| Compound | Space group | Method | ΔE_f [eV atom⁻¹] |
|---|---|---|---|
| Ti3Al5 | Pmmm | TM | -0.43 |
| TaWV2S8 | P3m1 | rVV10 | -1.00 |
| W3MoS5Se3 | P3m1 | rVV10 | -0.74 |
| Hf2Zr2CN3 | P-3m1 | SevenNet-0 (machine-learned potential) | -1.50 |